Simulation summary

Q: What does the study of doping limits (r²SCAN+rVV10, against HSE06's band edges) give for Bi2MgSnO6 (No. 146)?
A: The n-type pinning energy below the CBM is 1.84 eV and the p-type Fermi level limit above E_v is 1.29 eV.

Q: What does the study of doping limits (r²SCAN, against HSE06's band edges) give for CaPt3O6 (No. 65)?
A: The n-type pinning energy below the CBM is -0.11 eV, the p-type Fermi level limit above E_v is -1.14 eV and the lower of the n-type and p-type doping limits is -1.14 eV.

Task: estimate the the study of doping limits (r²SCAN, against HSE06's band edges) result for Sr4Cu2O7 (P21/c).
Answer: n-type pinning energy below the CBM -0.72 eV and p-type Fermi level limit above E_v 0.83 eV

Task: estimate the the study of doping limits (r²SCAN, against HSE06's band edges) result for chalcopyrite BeGeAs2.
Answer: n-type pinning energy below the CBM 0.14 eV and p-type Fermi level limit above E_v -0.46 eV

Task: estimate the the study of doping limits (r²SCAN+rVV10, against HSE06's band edges) result for Sr2SeS (No. 166).
Answer: n-type pinning energy below the CBM -1.45 eV, p-type Fermi level limit above E_v -0.46 eV and lower of the n-type and p-type doping limits -1.45 eV

Task: estimate the the study of doping limits (r²SCAN, against HSE06's band edges) result for HfGe2O6 (C2/c).
Answer: n-type pinning energy below the CBM 0.93 eV

Q: What does the study of doping limits (r²SCAN, against HSE06's band edges) give for SrSiN2 (No. 14)?
A: The n-type pinning energy below the CBM is 0.44 eV, the p-type Fermi level limit above E_v is 0.12 eV and the larger of the n-type and p-type doping limits is 0.44 eV.

Task: estimate the the study of doping limits (r²SCAN, against HSE06's band edges) result for Cs3GaO3 (No. 12).
Answer: n-type pinning energy below the CBM 0.82 eV

Q: What does the study of doping limits (r²SCAN+rVV10, against HSE06's band edges) give for Mg4Se3S (Pmm2)?
A: The n-type pinning energy below the CBM is -0.69 eV, the p-type Fermi level limit above E_v is 0.33 eV and the lower of the n-type and p-type doping limits is -0.69 eV.

Q: What does the study of doping limits (r²SCAN+rVV10, against HSE06's band edges) give for CdSnP2 chalcopyrite?
A: The n-type pinning energy below the CBM is -0.28 eV and the p-type Fermi level limit above E_v is 0.13 eV.

Task: estimate the the study of doping limits (r²SCAN, against HSE06's band edges) result for CsBaAsS4 (Pnma).
Answer: n-type pinning energy below the CBM 0.56 eV

Q: What does the study of doping limits (r²SCAN, against HSE06's band edges) give for LaIn3S6 (P21/m)?
A: The n-type pinning energy below the CBM is -0.05 eV.

Q: What does the study of doping limits (r²SCAN, against HSE06's band edges) give for Ba2WO5 (No. 62)?
A: The n-type pinning energy below the CBM is -0.17 eV and the p-type Fermi level limit above E_v is 1.52 eV.

Task: estimate the the study of doping limits (r²SCAN+rVV10, against HSE06's band edges) result for BaAu2SiSe4 (I222).
Answer: n-type pinning energy below the CBM 1.155 eV

Q: What does the study of doping limits (r²SCAN, against HSE06's band edges) give for phenacite-type Ge3N4?
A: The n-type pinning energy below the CBM is -0.46 eV, the p-type Fermi level limit above E_v is 0.34 eV and the lower of the n-type and p-type doping limits is -0.46 eV.

Q: What does the study of doping limits (r²SCAN+rVV10, against HSE06's band edges) give for RbYTe2 (No. 194)?
A: The n-type pinning energy below the CBM is -0.99 eV, the p-type Fermi level limit above E_v is -0.59 eV and the lower of the n-type and p-type doping limits is -0.99 eV.

Q: What does the study of doping limits (r²SCAN+rVV10, against HSE06's band edges) give for PbSn4Te5 (No. 139)?
A: The n-type pinning energy below the CBM is 0.33 eV and the p-type Fermi level limit above E_v is -0.85 eV.

Task: estimate the the study of doping limits (r²SCAN+rVV10, against HSE06's band edges) result for ZnIn2SnSb4 (No. 121).
Answer: n-type pinning energy below the CBM -0.02 eV, p-type Fermi level limit above E_v -0.12 eV and lower of the n-type and p-type doping limits -0.12 eV

Task: estimate the the study of doping limits (r²SCAN, against HSE06's band edges) result for ilmenite-type MgGeO3 (No. 148).
Answer: n-type pinning energy below the CBM 1.16 eV and p-type Fermi level limit above E_v 1.99 eV

Q: What does the study of doping limits (r²SCAN, against HSE06's band edges) give for chalcopyrite ZnSiP2?
A: The n-type pinning energy below the CBM is -0.054 eV and the p-type Fermi level limit above E_v is -0.06 eV.

Q: What does the study of doping limits (r²SCAN+rVV10, against HSE06's band edges) give for Al4GeSb2Se (No. 121)?
A: The n-type pinning energy below the CBM is 0.49 eV and the p-type Fermi level limit above E_v is 0.57 eV.

Task: estimate the the study of doping limits (r²SCAN, against HSE06's band edges) result for Sn4Te3S (Pmn21).
Answer: n-type pinning energy below the CBM 0.37 eV and p-type Fermi level limit above E_v -0.65 eV

Q: What does the study of doping limits (r²SCAN+rVV10, against HSE06's band edges) give for Sb2TeS2 (No. 160)?
A: The n-type pinning energy below the CBM is 0.513 eV and the p-type Fermi level limit above E_v is 0.42 eV.

Q: What does the study of doping limits (r²SCAN+rVV10, against HSE06's band edges) give for ZrAuIn (F-43m)?
A: The n-type pinning energy below the CBM is -0.76 eV, the p-type Fermi level limit above E_v is -0.23 eV and the lower of the n-type and p-type doping limits is -0.76 eV.